Within r2SCAN meta-GGA, an O monovacancy adjacent to an O monovacancy in wurtzite BeO (charge state -2) (remark: leaves out electrons in basins with no nucleus) is found to have a Be Bader charge (one atom, 0.9 Å from the defect center) of 1.39 e, a Be Bader charge (one atom, 1.2 Å from the defect center) of 1.48 e, a q_Bader(Be) averaged over 2 atoms 2.0 Å from the defect center of 1.67 e, a q_Bader(O) averaged over 4 atoms 2.3 Å from the defect center of -1.75 e, a q_Bader(Be) averaged over 2 atoms 2.6 Å from the defect center of 1.63 e and a Be Bader charge (one atom, 2.8 Å from the defect center) of 0.60 e. Within r2SCAN meta-GGA, Be diffusion by exchange with a vacancy in Mo-Al compound Mo3Al [Pm-3n] (initial configuration Be on Mo site plus V(Mo), ground-state pair has Be shifted to the Al site) is found to have a Bader charge on Be in the most stable configuration of 0.62 e, a local magnetic moment on Be in the most stable configuration of 0 μ_B, a relaxation volume Ω_rel of the lowest-energy state of -7.8 Å3, a shortest Be-Al distance in the lowest-energy state of 2.62 angstrom and a shortest Be-Mo distance in the lowest-energy state of 2.64 angstrom. Within r2SCAN meta-GGA, Si replacing Al adjacent to Be replacing Al in B3 AlAs (charge 0, atom: Be with 4 As at 2.29 to 2.35 Å, part of the defect) is found to have a Be Bader charge q (ground state) of 1.53 e.